Calculated properties

Formula & System & Method & Remark & Dissociation energy at 0 K [eV] \\
\hline
gas-phase dissociation SH(NEt2)⁻ (in loosely held pieces) → S(NEt2) + H⁻ & - & ωB97M-V//ωB97X-D3(BJ) & not checked against measurements & 2.33 \\
the gas-phase dissociation TaCl5(NCMe)⁻ → TaCl5⁻ + MeCN & NCMe: acetonitrile & ωB97M-V//ωB97X-D3(BJ) & not checked against measurements & 0.37 \\
H loss from P(O)H⁺ to give PO⁺ in the gas phase & - & ωB97M-V//ωB97X-D3(BJ) & not checked against measurements & 0.81 \\
I loss from SnHI$_2$⁺ to give SnHI⁺ in the gas phase & - & ωB97M-V//ωB97X-D3(BJ) & not checked against measurements & 2.36 \\
the gas-phase dissociation ReO2H⁺ → Re(O)H + O⁺ & - & ωB97M-V//ωB97X-D3(BJ) & not checked against measurements; a ground state's spin is unsure & 10.91 \\
the gas-phase dissociation Ir(CO)(N2)⁻ → Ir(N2)⁻ + CO & - & ωB97M-V//ωB97X-D3(BJ) & not checked against measurements; unsure, as CCSD(T) disagrees; includes a large, rough spin-orbit shift; a ground state's spin is unsure & 3.06 \\
F loss from C$_2$HF$_5$⁺ to give CF$_3$CHF⁺ in the gas phase & parent molecule: pentafluoroethane & ωB97M-V//ωB97X-D3(BJ) & not checked against measurements & 2.70 \\
gas-phase dissociation InH2(NMe2)⁻ → InH2⁻ + NMe2 & - & ωB97M-V//ωB97X-D3(BJ) & not checked against measurements & 1.77 \\
gas-phase dissociation SO2H2⁻ → S(O)H2⁻ (as loosely held pieces) + O & - & ωB97M-V//ωB97X-D3(BJ) & not checked against measurements; the ion is at best metastable; a dipole-bound anion wouldn't show in this basis & 3.39 \\
reaction YCl$_2$(NCO)⁺(g) → YCl$_2$(g) + NCO⁺(g) & - & ωB97M-V//ωB97X-D3(BJ) & not checked against measurements & 6.66 \\
gas-phase dissociation Al(NEt2)⁺ → Al⁺ + NEt2 & - & ωB97M-V//ωB97X-D3(BJ) & not checked against measurements & 1.73 \\
the gas-phase dissociation SiOFBr⁺ → SiOF + Br⁺ & - & ωB97M-V//ωB97X-D3(BJ) & not checked against measurements & 4.47 \\